DFT results

Ga2Al3As3Sb2 [Imm2] / GGA-PBEsol / polycrystalline longitudinal sound velocity: 4.902 km/s / transverse sound velocity vt of the polycrystalline aggregate: 2.779 km/s / Debye characteristic temperature from elastic data: 313.9 K
trigonal ReTiS2Te2 [P3m1] / HISS / theoretical band-gap energy: 0.00 eV
hexagonal RhAuO2 [P63/mmc] / SevenNet-l3i5 (machine-learned potential) / shear modulus (VRH average): 38.55 GPa / polycrystalline Young's modulus (Hill): 107.2 GPa / elastic tensor component C11: 195.4 GPa / elastic tensor component C12: 119.6 GPa / elastic tensor component C13: 144.6 GPa / elastic tensor component C33: 318.0 GPa
trigonal PdNiMnSe6 [P312] / LDA (remark: not the ground state; doubtful: it includes the strain energy of another functional's geometry) / E_f: -0.28 eV per atom
Co4Al4SiGe [C2/m] / HSE12 / theoretical band-gap energy: 0.00 eV
orthorhombic NaK3Rb2Cs2S4 [Fmm2] / r²SCAN / volume per atom: 33.7 A^3/atom
tetragonal SnGaMg4 [P4/mmm] / PET-MAD-S 1.6 (machine-learned potential) / shear modulus (VRH average): 30.40 GPa / polycrystalline Young's modulus (Hill): 74.08 GPa / elastic tensor component C11: 84.65 GPa / elastic tensor component C12: 19.85 GPa / elastic tensor component C13: 26.07 GPa / elastic tensor component C33: 81.34 GPa
Rh2O3(II)-type indium oxide, -1.5% (010) biaxial strain / HSE06 / lowest optical phonon frequency at Γ (imaginary shown as negative): 100.2 1/cm
tetragonal Al3Ga2Zr [P-4m2] / HSE06 (remark: without LO-TO splitting) / highest-frequency Γ mode without LO–TO splitting: 337 1/cm
trigonal CuSrLiF6 [P312], ε = +2.25% along [1-100], all other strain components zero / r²SCAN / magnetic moment: 0.22 μB per atom
rhombohedral Cd5ZnTe6 [R3] / r²SCAN / lowest optical phonon frequency at Γ (imaginary shown as negative): 29.88 1/cm
trigonal Mg4Hg2SeTe5 [P3m1], ε_[11-20] = -0.8%, uniaxial / GW (G0W0@r2SCAN) / theoretical band-gap energy: 0.77 eV
Ag3Pd [Pm-3m] / r²SCAN / E_f: -0.07 eV per atom
tetragonal AuRbC2 [P4/mmm], ε_[001] = -3%, uniaxial / GGA-PBEsol / volume per atom: 25.0 A^3/atom
Pt4Pd3Al [I4/mmm] / r²SCAN / E_f: -0.39 eV per atom
rhombohedral In2Cd2O5 [R3m] / SCAN+rVV10 (remark: doubtful: it includes the strain energy of another functional's geometry) / E_f: -1.53 eV per atom